Simulation summary

1. H-covered Si(001)-2×1, strained by −3.0% in its plane, reaction PH3(g) + H* → PH2* + H2(g) (exchange with a surface group; the two bonds swap partners) at a surface Si atom, 2.22 nm² cell: ωB97M-V//r²SCAN+rVV10 (remark: not checked against measurements) pre-reaction adsorption energy, negative when bound -0.23 eV, energy of the separated products relative to the separated reactants -0.21 eV, energy of the adsorbed products relative to the separated reactants, before desorption -0.25 eV, energy required to desorb the gaseous product 0.03 eV
2. OH-terminated a-SiO2, 4.1 OH/nm², etch step (*O)3Si(OH) + HF(g) → (*O)2SiF(OH) + *OH (HF breaking the Si-O back bond, with a neighbouring group of the surface as the proton's relay), at a site where one Si atom starts bonded to O at 1.60, O at 1.63, O at 1.64, O at 1.64 Å, 1.45 nm² cell: r²SCAN+rVV10 (remark: not checked against measurements; one patch of a glass that a learned potential made; one site of one small amorphous model; the surface is metastable, as it has a lower form) binding energy of the reactant on the surface before reaction (negative if bound) -0.66 eV